Relaxed structures from a DFT study of these cases:
- a regular As-As bond with added Cl near the interface of Al2O3 on As-terminated In0.5Ga0.5As(001)
- a regular As-As bond near the interface of Al2O3 on As-terminated In0.5Ga0.5As(001)

They can include metastable forms and reference structures, such as a clean host or a free molecule. Learned potentials proposed many of the starting structures, and made any amorphous part.

A periodic cell (Al58As56ClGa24H4In24O81, charge +2, net moment 1 μB), relaxed in r2SCAN:
248
Lattice="11.849 0 0 0 11.7451 0 -0.5169 -0.4714 31.2563" pbc="T T T"
As 0.904 0.727 0.233
As 4.128 4.692 0.206
As 7.961 2.074 0.253
As 8.141 7.709 0.266
As 10.631 4.83 0.394
H 5.219 5.732 0.414
As 0.649 6.498 0.466
As 9.587 9.696 0.634
As 3.984 9.927 0.661
In 11.783 2.766 1.56
Ga 8.528 0.01 1.74
In 5.734 2.954 1.667
In 5.966 8.617 1.692
Ga 2.596 11.657 1.741
Ga 2.572 5.676 1.859
Ga 9.02 5.928 1.878
In 11.661 8.594 1.866
As 4.131 1.379 3.073
As 10.075 1.398 3.1
As 7.383 4.429 3.095
As 4.104 7.225 3.102
As 1.397 4.117 3.299
As 1.393 10.114 3.257
As 7.308 10.204 3.269
As 10.137 7.292 3.524
Ga 8.681 2.842 4.569
In 5.707 5.764 4.628
In 11.59 11.63 4.635
Ga 2.844 2.774 4.703
Ga 2.792 8.669 4.672
In 5.652 11.669 4.662
In 11.712 5.649 4.78
Ga 8.683 8.768 4.8
As 1.418 1.3 6.098
As 7.317 1.382 6.067
As 10.008 4.233 6.143
As 4.174 4.267 6.136
As 1.449 7.201 6.146
As 7.27 7.244 6.132
As 4.106 10.162 6.13
As 10.067 10.203 6.203
Ga 8.661 -0.075 7.577
In 5.757 2.805 7.617
In 11.659 2.768 7.567
Ga 2.789 5.73 7.584
Ga 8.648 5.752 7.572
In 5.689 8.697 7.618
In 11.665 8.662 7.613
Ga 2.741 11.601 7.609
As 10.044 1.336 9.04
As 1.393 4.278 9.01
As 10.013 7.205 9.046
As 7.295 10.193 9.027
As 4.127 1.333 9.057
As 7.315 4.306 9.079
As 4.122 7.178 9.058
As 1.404 10.132 9.083
In 11.626 -0.141 10.51
Ga 2.76 2.836 10.477
Ga 8.707 2.821 10.481
In 11.598 5.689 10.488
Ga 2.752 8.617 10.512
Ga 8.623 8.7 10.484
In 5.728 -0.12 10.551
In 5.69 5.739 10.569
As 1.359 1.411 11.912
As 1.345 7.146 11.945
As 4.166 10.051 11.945
As 9.985 10.166 11.941
As 7.338 1.409 11.968
As 4.096 4.249 12.038
As 10.052 4.207 12.004
As 7.277 7.236 11.998
Ga 2.747 -0.147 13.184
In 11.5 8.567 13.329
Ga 8.698 -0.036 13.423
Ga 8.622 5.682 13.369
In -0.186 2.788 13.541
In 5.78 2.844 13.507
Ga 2.675 5.709 13.464
In 5.718 8.666 13.585
As 1.199 10.275 14.529
As 4.156 1.161 14.72
As 9.971 7.064 14.835
As 7.493 10.175 14.881
As 7.282 4.408 15.024
As 3.997 7.149 14.951
As 10.064 1.372 15.079
As 1.394 4.215 15.081
Ga 2.5 8.824 15.933
In 5.891 -0.107 16.299
Ga 2.911 2.582 16.267
In 11.516 5.696 16.444
Ga 8.768 8.558 16.399
In 11.558 11.37 16.408
Ga 8.692 2.97 16.459
In 5.628 5.816 16.631
As 3.608 10.617 17.313
As 0.689 7.93 17.401
As 6.6 8.09 17.449
As 1.9 0.636 17.663
As 4.586 3.567 17.699
H 8.514 0.401 17.79
As 7.383 1.411 17.845
As 10.632 9.412 17.908
As 10.001 4.487 18.251
H 1.235 7.749 18.798
Cl 3.673 9.466 19.276
Al 3.041 3.973 19.405
O 9.63 -0.26 19.748
O 1.429 4.66 19.753
O 6.874 5.911 19.814
Al 6.914 7.87 19.841
O 0.048 1.928 19.9
Al -0.133 3.73 19.862
Al 8.629 5.732 19.955
Al 1.623 1.024 20.081
O 6.922 9.651 20.164
O 4.598 0.362 20.297
Al 7.481 1.754 20.313
O 2.786 2.436 20.441
O 8.79 7.497 20.387
Al 10.438 1.036 20.492
O 9.174 2.326 20.528
Al 8.347 10.663 20.524
O 3.84 5.156 20.556
O 6.081 2.805 20.722
Al 5.656 10.829 20.731
Al 4.494 1.965 20.768
Al 5.484 5.777 20.882
O 7.172 0.164 21.04
Al 2.15 5.828 21.054
O 5.469 7.538 21.096
O 1.201 -0.141 21.276
O 2.654 7.489 21.462
O 11.184 3.831 21.592
O 8.759 4.963 21.586
O 0.397 6.382 21.61
Al 9.868 8.233 21.652
O -0.279 8.887 21.852
O 9.145 9.854 21.88
Al 9.357 3.332 22.011
Al 4.157 8.328 22.04
O 4.768 10.05 22.099
O 10.557 0.736 22.27
O 6.247 5.142 22.407
Al 1.099 7.84 22.418
Al 0.685 10.392 22.375
O 4.363 2.671 22.489
Al 6.159 3.347 22.468
O 1.995 4.762 22.522
O 7.788 2.55 22.61
Al 0.189 4.985 22.636
Al 2.738 3.259 22.927
Al 7.936 5.903 22.911
O 9.308 7.156 22.986
O 1.96 9.389 23.059
Al 9.757 10.82 23.225
Al 11.426 1.844 23.355
O 1.267 2.414 23.372
Al 4.813 10.977 23.642
O 5.906 0.757 23.748
O 10.102 2.995 23.674
O 4.121 7.719 23.749
O 11.436 10.721 23.822
O 8.504 0.017 24.007
Al 7.501 1.47 23.992
O 1.241 7.295 24.126
O 3.557 0.511 24.172
O 7.112 7.065 24.23
O 6.108 3.16 24.306
O -0.389 5.153 24.328
O 8.32 4.847 24.375
O 6.162 10.026 24.421
Al 4.665 1.926 24.479
O 9.083 9.436 24.539
Al 8.83 7.712 24.619
Al 2.599 8.559 24.599
O 3.261 3.303 24.687
Al 5.424 7.192 24.801
Al 9.961 4.292 24.904
O 3.785 9.957 24.899
O -0.057 1.386 25.048
Al 7.753 10.456 24.994
Al 6.695 4.623 25.114
Al 1.504 2.356 25.276
O 5.141 5.488 25.298
Al 0.826 6.065 25.346
Al -0.128 -0.318 25.411
Al 3.033 -0.316 25.715
O 7.921 1.657 25.792
Al 3.642 4.627 25.86
O 2.488 5.885 25.967
O 9.591 6.949 25.953
Al 5.353 9.847 26.033
O 1.362 10.722 25.963
O 2.465 1.283 26.327
O 4.967 1.95 26.292
O 0.983 3.671 26.277
O 5.364 8.087 26.342
O 9.874 3.444 26.447
O 2.251 8.42 26.372
O 10.315 -0.006 26.492
Al 9.558 1.645 26.586
O 7.145 10.267 26.632
Al 6.589 2.305 26.771
O 6.838 4.069 26.757
O 0.308 6.678 26.943
O 4.436 11.101 26.921
Al 10.594 7.53 27.245
O 11.162 9.223 27.287
Al 1.147 9.533 27.375
O 3.538 3.838 27.482
Al 2.162 6.947 27.506
Al 3.523 2.02 27.566
Al 1.117 3.64 28.013
Al 10.632 10.797 28.007
Al 5.234 7.592 28.062
Al 9.71 3.686 28.295
O 3.859 6.504 28.272
Al 7.706 10.005 28.295
O 9.403 1.907 28.363
O 6.922 1.997 28.437
Al 6.776 4.813 28.355
O 6.613 6.549 28.433
O 8.406 8.445 28.387
O 0.471 11.105 28.403
O 1.869 2.118 28.651
O 11.363 4.09 28.7
O 1.703 5.282 28.714
O 1.777 8.41 28.724
Al 4.771 11.214 28.682
O 8.482 4.885 28.765
O 10.336 6.743 28.834
O 4.714 9.119 28.813
O 9.069 11.093 28.759
O 4.468 1.32 28.936
Al 3.645 4.868 29
Al 8.446 6.83 29.08
O 6.559 11.152 29.053
Al 8.033 0.795 29.218
O 5.449 4.075 29.24
O 2.977 11.014 29.196
Al -0.076 5.734 29.315
Al 1.556 0.446 29.364
Al 3.075 9.253 29.576
Al 5.699 2.334 29.713
H 9.488 9.409 30.458

A periodic cell (Al58As56ClGa24H4In24O81, net moment 1 μB), relaxed in r2SCAN:
248
Lattice="11.849 0 0 0 11.7451 0 -0.5169 -0.4714 31.2563" pbc="T T T"
As 0.904 0.733 0.22
As 4.149 4.735 0.221
As 7.972 2.097 0.256
As 8.106 7.744 0.266
As 10.64 4.85 0.412
H 5.257 5.757 0.421
As 0.667 6.513 0.504
As 3.454 9.356 0.641
As 9.588 9.705 0.645
In 11.797 2.765 1.554
In 5.781 8.732 1.554
Ga 2.634 11.477 1.594
Ga 8.52 0.02 1.74
In 5.718 2.951 1.674
Ga 2.618 5.735 1.903
Ga 8.994 5.95 1.865
In 11.681 8.621 1.879
As 4.091 1.322 2.988
As 10.076 1.403 3.101
As 7.374 4.43 3.102
As 4.173 7.21 3.181
As 7.24 10.195 3.197
As 1.41 4.129 3.284
As 1.378 10.149 3.291
As 10.124 7.304 3.51
In 5.637 -0.057 4.615
Ga 8.676 2.849 4.556
Ga 2.84 2.741 4.654
In 5.703 5.732 4.676
Ga 2.788 8.662 4.656
Ga 8.636 8.774 4.748
In 11.573 11.635 4.652
In 11.709 5.658 4.756
As 1.406 1.317 6.097
As 7.299 1.389 6.051
As 4.152 4.224 6.141
As 10.001 4.252 6.131
As 1.433 7.211 6.141
As 7.266 7.253 6.134
As 4.095 10.188 6.11
As 10.017 10.204 6.181
Ga 8.638 -0.063 7.563
In 5.748 2.799 7.621
In 11.654 2.796 7.554
Ga 2.777 5.732 7.561
Ga 8.652 5.777 7.564
In 5.68 8.73 7.59
In 11.64 8.679 7.588
Ga 2.735 11.62 7.597
As 10.031 1.358 9.016
As 1.381 4.303 9.007
As 4.107 7.211 9.023
As 10.005 7.23 9.047
As 7.277 10.214 9.026
As 4.112 1.345 9.067
As 7.306 4.327 9.062
As 1.381 10.156 9.062
In 11.61 -0.112 10.496
Ga 8.702 2.846 10.464
Ga 2.753 2.87 10.474
In 11.596 5.719 10.485
In 5.689 5.792 10.531
Ga 2.74 8.651 10.49
Ga 8.613 8.729 10.482
In 5.715 -0.101 10.557
As 1.342 1.443 11.897
As 1.333 7.194 11.93
As 4.148 10.078 11.944
As 9.969 10.202 11.937
As 7.329 1.444 11.951
As 10.041 4.238 11.991
As 4.083 4.328 12.001
As 7.267 7.268 11.994
Ga 2.74 -0.099 13.182
In 11.498 8.615 13.328
Ga 8.67 -0.008 13.423
In 5.787 2.938 13.449
Ga 8.625 5.721 13.367
In -0.196 2.824 13.531
Ga 2.67 5.779 13.455
In 5.709 8.698 13.589
As 1.201 10.309 14.525
As 4.149 1.294 14.631
As 9.968 7.11 14.832
As 7.457 10.22 14.894
As 1.374 4.287 15.049
As 7.287 4.447 15.014
As 3.988 7.201 14.964
As 10.052 1.401 15.055
Ga 2.546 8.926 15.974
In 5.781 -0.047 16.226
Ga 2.896 2.666 16.218
Ga 8.682 2.982 16.448
Ga 8.754 8.591 16.408
In 11.561 11.42 16.392
In 11.515 5.754 16.458
In 5.631 5.853 16.627
As 3.587 10.721 17.312
As 0.706 7.986 17.399
As 6.614 8.093 17.479
As 1.898 0.72 17.587
H 8.464 0.384 17.73
As 4.582 3.609 17.662
As 7.349 1.413 17.79
As 10.634 9.459 17.895
As 10.019 4.483 18.242
H 1.227 7.798 18.806
Al 3.064 3.947 19.409
Cl 3.886 9.225 19.678
O 9.597 -0.265 19.756
O 1.443 4.628 19.758
O 6.883 5.847 19.812
O 0.036 1.909 19.885
Al -0.125 3.708 19.861
Al 6.922 7.828 19.879
Al 1.624 1.006 20.032
Al 8.638 5.697 19.959
O 6.941 9.603 20.176
O 4.547 0.327 20.289
Al 7.459 1.71 20.253
O 2.796 2.411 20.43
O 8.801 7.458 20.393
Al 10.424 1.025 20.489
O 9.145 2.308 20.523
Al 8.314 10.652 20.539
O 3.859 5.108 20.583
O 6.075 2.758 20.739
Al 5.565 10.727 20.666
Al 4.487 1.912 20.806
Al 5.511 5.723 20.913
O 7.119 0.141 20.992
Al 2.153 5.77 21.078
O 1.174 -0.163 21.221
O 5.581 7.459 21.206
O 2.648 7.393 21.518
O 11.187 3.787 21.594
O 8.78 4.94 21.595
O 0.375 6.344 21.612
Al 9.863 8.214 21.654
O -0.282 8.863 21.836
Al 4.163 8.355 21.924
O 9.146 9.841 21.884
Al 9.353 3.298 22.016
O 4.846 10.056 22.173
O 10.548 0.739 22.269
Al 0.686 10.374 22.34
O 6.275 5.082 22.429
Al 1.101 7.811 22.398
O 4.362 2.638 22.511
Al 6.172 3.294 22.488
O 1.97 4.707 22.537
Al 0.17 4.957 22.642
O 7.806 2.532 22.651
Al 7.943 5.879 22.911
Al 2.738 3.223 22.957
O 9.3 7.145 22.994
O 1.966 9.384 23.016
Al 9.758 10.796 23.23
Al 11.426 1.827 23.364
O 1.28 2.356 23.396
O 10.116 2.991 23.686
O 4.125 7.743 23.707
Al 4.862 10.98 23.669
O 5.935 0.764 23.791
O 11.445 10.715 23.805
O 8.533 0.004 24.043
Al 7.532 1.455 24.026
O 1.232 7.305 24.109
O 3.584 0.514 24.19
O 6.104 3.167 24.331
O -0.389 5.15 24.339
O 7.107 7.026 24.251
O 8.332 4.837 24.382
Al 4.681 1.926 24.509
Al 2.629 8.565 24.548
O 9.095 9.415 24.549
O 6.198 10.033 24.469
Al 8.822 7.69 24.631
O 3.26 3.292 24.707
Al 5.403 7.204 24.775
Al 9.965 4.287 24.916
O 3.805 9.961 24.906
Al 7.786 10.446 25.041
O -0.079 1.375 25.067
Al 6.686 4.655 25.102
Al 1.499 2.328 25.303
O 5.118 5.498 25.288
Al 0.816 6.102 25.332
Al -0.134 -0.336 25.407
Al 3.052 -0.321 25.72
O 7.943 1.664 25.813
Al 3.634 4.627 25.867
O 1.371 10.724 25.942
O 2.463 5.868 25.962
O 9.588 6.945 25.972
Al 5.367 9.842 26.056
O 2.478 1.269 26.348
O 4.979 1.962 26.318
O 0.973 3.631 26.305
O 5.367 8.08 26.335
O 2.257 8.413 26.317
O 10.314 -0.022 26.501
O 9.883 3.449 26.464
Al 9.585 1.646 26.599
O 7.172 10.251 26.672
Al 6.606 2.334 26.774
O 6.841 4.101 26.751
O 0.306 6.696 26.931
O 4.457 11.109 26.929
Al 10.592 7.534 27.264
O 11.169 9.227 27.282
Al 1.161 9.526 27.339
O 3.535 3.844 27.492
Al 2.165 6.966 27.483
Al 3.534 2.024 27.585
Al 1.126 3.637 28.033
Al 10.654 10.796 28.023
Al 5.236 7.602 28.061
O 3.862 6.508 28.249
Al 9.72 3.691 28.312
Al 7.732 10.002 28.333
O 9.428 1.908 28.375
O 6.947 2.016 28.438
Al 6.784 4.838 28.353
O 6.622 6.572 28.442
O 8.454 8.447 28.406
O 0.499 11.107 28.385
O 1.889 2.12 28.671
O 11.373 4.087 28.725
O 1.704 5.285 28.728
O 1.804 8.43 28.665
Al 4.79 11.218 28.693
O 8.489 4.891 28.773
O 4.735 9.138 28.805
O 9.093 11.099 28.782
O 4.495 1.332 28.946
O 10.359 6.738 28.855
Al 3.644 4.886 29.005
Al 8.465 6.837 29.121
O 6.582 11.162 29.074
Al 8.05 0.805 29.229
O 5.46 4.091 29.235
O 3.008 11.032 29.215
Al 1.574 0.439 29.37
Al -0.063 5.726 29.36
Al 3.084 9.264 29.591
Al 5.721 2.353 29.715
H 9.508 9.422 30.476

A periodic cell (Al58As56ClGa24H4In24O81, charge +1), relaxed in HSE06:
248
Lattice="11.849 0 0 0 11.7451 0 -0.5169 -0.4714 31.2563" pbc="T T T"
As 0.909 0.717 0.222
As 4.15 4.71 0.211
As 7.967 2.082 0.264
As 8.113 7.74 0.272
As 10.645 4.817 0.395
H 5.253 5.736 0.422
As 0.652 6.484 0.502
As 3.449 9.324 0.644
As 9.592 9.685 0.651
In 5.783 8.719 1.546
In 11.799 2.742 1.554
Ga 2.641 11.456 1.593
Ga 8.52 -0.005 1.745
In 5.709 2.922 1.676
Ga 2.614 5.706 1.892
Ga 8.996 5.919 1.851
In 11.682 8.595 1.876
As 4.099 1.29 2.998
As 10.084 1.375 3.099
As 7.372 4.397 3.095
As 4.182 7.18 3.163
As 7.241 10.164 3.196
As 1.405 4.103 3.282
As 1.382 10.117 3.286
As 10.13 7.269 3.5
Ga 8.68 2.817 4.554
Ga 2.796 8.621 4.648
In 11.578 11.601 4.645
In 5.645 11.651 4.62
Ga 2.836 2.707 4.654
In 5.703 5.702 4.665
Ga 8.639 8.737 4.745
In 11.709 5.629 4.754
As 1.405 1.274 6.102
As 7.309 1.348 6.056
As 4.162 4.189 6.137
As 10.014 4.215 6.133
As 1.439 7.17 6.142
As 7.269 7.21 6.134
As 4.114 10.136 6.112
As 10.032 10.166 6.178
Ga 8.659 -0.1 7.567
In 5.754 2.758 7.611
In 11.659 2.757 7.557
Ga 2.781 5.682 7.564
Ga 8.659 5.735 7.564
In 11.653 8.641 7.579
In 5.701 8.687 7.6
Ga 2.744 11.563 7.587
As 10.053 1.318 9.038
As 1.387 4.247 9.025
As 4.121 7.164 9.028
As 10.03 7.187 9.046
As 7.311 10.165 9.041
As 4.134 1.279 9.053
As 7.313 4.276 9.065
As 1.385 10.11 9.07
In 5.747 -0.143 10.548
In 11.636 -0.149 10.512
Ga 2.758 2.772 10.461
Ga 8.71 2.805 10.478
In 5.688 5.727 10.523
In 11.603 5.678 10.487
Ga 2.748 8.597 10.489
Ga 8.668 8.692 10.494
As 1.339 7.141 11.947
As 4.172 10.038 11.931
As 1.368 1.371 11.951
As 7.348 1.388 11.979
As 4.113 4.205 11.973
As 10.064 4.192 12.009
As 7.294 7.206 11.965
As 10.034 10.153 11.99
Ga 2.797 -0.167 13.232
Ga 8.737 -0.031 13.441
Ga 2.636 5.598 13.372
Ga 8.641 5.687 13.36
In 11.61 8.625 13.408
In 5.782 2.843 13.484
In 5.741 8.638 13.51
In -0.196 2.764 13.556
As 4.1 1.286 14.737
As 1.35 10.26 14.69
As 4.016 7.027 14.792
As 9.964 7.119 14.825
As 7.38 10.258 14.881
As 7.31 4.391 15.018
As 10.105 1.325 15.122
As 1.356 4.235 15.085
Ga 2.659 8.68 15.967
In 5.773 0.088 16.298
Ga 8.824 8.774 16.265
Ga 2.74 2.549 16.384
In 11.493 5.746 16.437
Ga 8.719 2.95 16.462
In 5.478 5.658 16.504
In -0.078 -0.228 16.563
As 4.788 9.5 17.194
As 0.718 7.946 17.42
As 6.628 7.876 17.464
As 2.124 0.574 17.721
As 4.548 3.514 17.714
H 8.475 0.361 17.79
As 7.39 1.416 17.864
As 10.663 9.469 17.876
As 9.997 4.519 18.255
H 1.171 7.712 18.842
Cl 3.919 9.494 19.274
Al 3.025 3.97 19.434
O 9.637 -0.232 19.752
O 1.428 4.689 19.764
O 6.885 5.942 19.813
Al -0.14 3.768 19.881
Al 6.918 7.878 19.934
Al 1.581 1.062 20.036
O 0.012 1.982 19.95
Al 8.639 5.739 19.984
O 6.942 9.662 20.135
O 4.612 0.392 20.346
Al 7.474 1.769 20.344
O 8.777 7.519 20.397
Al 10.432 1.065 20.515
O 9.161 2.352 20.541
O 2.775 2.479 20.529
Al 8.357 10.688 20.518
O 3.846 5.183 20.551
O 6.08 2.827 20.737
Al 5.652 10.837 20.722
Al 4.487 1.988 20.799
Al 5.495 5.769 20.888
O 7.173 0.165 21.034
Al 2.159 5.852 21.062
O 5.507 7.532 21.144
O 1.141 -0.113 21.244
O 2.668 7.52 21.449
O 11.168 3.891 21.604
O 8.749 4.982 21.607
O 0.417 6.405 21.612
Al 9.855 8.262 21.672
O -0.293 8.901 21.846
O 9.141 9.884 21.882
Al 9.36 3.352 22.029
Al 4.172 8.339 22.047
O 4.783 10.056 22.104
O 10.529 0.767 22.291
O 6.254 5.147 22.41
Al 1.105 7.873 22.4
Al 0.66 10.424 22.36
O 4.384 2.694 22.515
Al 6.166 3.355 22.488
O 2.01 4.786 22.523
O 7.791 2.556 22.621
Al 0.208 5.013 22.649
Al 2.736 3.264 22.894
Al 7.93 5.911 22.939
O 9.277 7.185 22.99
O 1.946 9.424 23.032
Al 9.739 10.85 23.239
Al 11.428 1.866 23.36
O 1.258 2.454 23.359
Al 4.815 11.002 23.646
O 10.111 3.023 23.685
O 4.119 7.741 23.748
O 5.905 0.781 23.765
O 11.42 10.74 23.82
O 8.49 0.043 24.031
Al 7.492 1.501 24.025
O 1.245 7.327 24.099
O 3.561 0.535 24.167
O 6.128 3.177 24.322
O -0.384 5.187 24.337
O 7.098 7.059 24.254
O 8.327 4.863 24.393
O 6.154 10.049 24.427
Al 4.661 1.951 24.49
O 9.057 9.457 24.527
Al 8.814 7.734 24.633
Al 2.592 8.595 24.577
O 3.251 3.318 24.676
Al 5.403 7.199 24.816
Al 9.975 4.311 24.921
O 3.782 9.983 24.885
O -0.025 1.395 25.029
Al 7.739 10.478 25.003
Al 6.692 4.651 25.129
Al 1.52 2.376 25.269
O 5.123 5.494 25.294
Al 0.822 6.13 25.339
Al -0.126 -0.294 25.411
Al 3.037 -0.291 25.712
O 7.912 1.683 25.817
Al 3.615 4.638 25.863
O 1.368 10.744 25.942
O 2.472 5.905 25.96
O 9.594 6.993 25.958
Al 5.345 9.859 26.038
O 2.477 1.304 26.323
O 4.964 1.99 26.295
O 0.99 3.671 26.282
O 5.349 8.101 26.344
O 2.238 8.44 26.329
O 10.329 0.046 26.498
O 9.873 3.464 26.463
Al 9.541 1.677 26.62
O 7.141 10.262 26.634
Al 6.58 2.344 26.79
O 6.835 4.107 26.77
O 0.303 6.727 26.927
O 4.438 11.124 26.909
Al 10.587 7.566 27.264
O 11.157 9.262 27.278
Al 1.147 9.556 27.353
O 3.523 3.863 27.487
Al 2.155 6.989 27.497
Al 3.515 2.043 27.578
Al 1.125 3.661 28.014
Al 10.648 10.834 28.011
Al 5.221 7.622 28.075
Al 9.709 3.713 28.329
O 3.849 6.529 28.261
Al 7.718 10.019 28.295
O 9.396 1.938 28.385
O 6.923 2.025 28.449
Al 6.774 4.856 28.369
O 6.605 6.589 28.446
O 8.435 8.464 28.388
O 0.492 11.13 28.38
O 1.877 2.136 28.652
O 11.37 4.108 28.701
O 1.695 5.305 28.719
O 1.793 8.455 28.667
O 9.074 11.12 28.745
Al 4.774 11.226 28.675
O 8.48 4.92 28.771
O 10.353 6.76 28.846
O 4.721 9.162 28.803
O 4.479 1.343 28.928
Al 3.632 4.9 29.004
O 6.569 11.171 29.043
Al 8.456 6.863 29.119
Al 8.02 0.808 29.231
O 5.448 4.103 29.236
O 3.001 11.046 29.213
Al 1.569 0.458 29.371
Al -0.074 5.74 29.353
Al 3.074 9.281 29.599
Al 5.695 2.363 29.721
H 9.492 9.424 30.479
